With r2SCAN+rVV10, we obtain for monoclinic LiY₃MgAs₄ [P2/m] a shear modulus of elasticity of 53 GPa and a tensile modulus of 128 GPa.

With DFT (r2SCAN), we obtain for CaSc4B4ON2 [P-3m1] a shear modulus of elasticity of 144 GPa and a tensile modulus of 339 GPa.

Calculations on AgAl3As2Te2 [P-4m2] with r2SCAN+rVV10 yield a shear modulus of elasticity of 25 GPa and a tensile modulus of 66 GPa.

Calculations on GeI2 [P63/mmc] with r2SCAN+D4 yield a shear modulus of elasticity of 6 GPa and a tensile modulus of 16 GPa.

Calculations on cubic Zn₂SiO₄ [Fd3̄m] with DFT (r2SCAN) yield a shear modulus of elasticity of 83 GPa and a tensile modulus of 220 GPa.

Calculations on orthorhombic YPtRh₂O₆ [Cmmm] with DFT (r2SCAN) yield a shear modulus of elasticity of 74 GPa and a tensile modulus of 200 GPa.

Calculations on Tl4Al3Ge3O12F [P-43n] with DFT (r2SCAN) yield a shear modulus of elasticity of 20 GPa and a tensile modulus of 55 GPa.

With r2SCAN+rVV10, we obtain for orthorhombic ZrNb₅InSb [Pmm2] a shear modulus of elasticity of 39.6 GPa and a tensile modulus of 110 GPa.